Simulation summary

| Formula | Space group | System | Functional | Density of electronic states g(E) within roughly 0.2 eV on either side of the Fermi level [states/eV per atom] |
|---|---|---|---|---|
| ZrPtSe4 | P-3m1 | +1.6% biaxial strain in the (0001) plane | vdW-DF-cx | 0.148 |